First-principles data

| Compound | Space group | System | Method | Calculated E<sub>gap</sub> [eV] |
|---|---|---|---|---|
| orthorhombic W<sub>2</sub>NiPt | Pmm2 | at p = 2 GPa | DFT-HSE06 | 0.00 |